Calculated properties

- monoclinic ZrO2 (P21/c), N_O-Ti_Zr, charge +3, on the O site with 3 Zr at 2.05 to 2.16 Å: r²SCAN Bader charge of one O atom 1.5 Å from the defect center -0.84 e, Bader charge of one O atom 1.9 Å from the defect center -0.89 e, Bader charge of one O atom 2.2 Å from the defect center -1.33 e, Bader charge of one O atom 2.5 Å from the defect center -1.32 e, Bader charge of one O atom 2.9 Å from the defect center -1.29 e, Bader charge of one Zr atom 2.9 Å from the defect center 2.65 e